r2SCAN run on tetragonal Ca2In8Ir (P4/mmm) finished: reflectance (450 nm) = 72 %, reflectance (550 nm) = 73 %, reflectance (633 nm) = 72 %, reflectance (650 nm) = 72 %
r2SCAN run on monoclinic Mg3N4SnSr (Cm) finished: elastic constant (C46) = -3.3 GPa
r2SCAN run on trigonal AgBaF6Sc (P-31c) finished: mean Bader basin volume (Ag) = 20.9 Å³, mean Bader basin volume (Ba) = 26.9 Å³, mean Bader basin volume (Sc) = 8.1 Å³, mean Bader basin volume (F) = 17.2 Å³
r2SCAN run on Ba2PN3 (Cmcm) finished: energy above hull = 99 meV/atom, cohesive energy = 4.65 eV/atom, density = 5.57 g/cm³
r2SCAN+U run on triclinic Ca2Mn2O7 (P-1) finished: elastic constant (C24) = 0.9 GPa, elastic constant (C25) = -4.8 GPa, elastic constant (C26) = -22.1 GPa, elastic constant (C34) = -12.2 GPa, elastic constant (C35) = 3.4 GPa, elastic constant (C36) = -14.1 GPa
r2SCAN run on tetragonal ordered Ba0.0625Sr0.9375 (P4/mmm) finished: density = 2.60 g/cm³
r2SCAN run on Li10Zn4O9 (P42/nmc) finished: electron density of states mass = 0.54 m_e, effective density of conduction states at 300 K = 9.9e+18 per cm³, distance to the next conduction band = 0.89 eV, hole mass = 3.3 m_e, hole density of states mass = 4.5 m_e, effective density of valence states at 300 K = 2.4e+20 per cm³
r2SCAN run on orthorhombic CuRbS2Zn (Cmme) finished: electron density of states mass = 0.44 m_e, effective density of conduction states at 300 K = 7.4e+18 per cm³, distance to the next conduction band = 0.24 eV, hole mass = 1.5 m_e, hole density of states mass = 3.5 m_e, effective density of valence states at 300 K = 1.6e+20 per cm³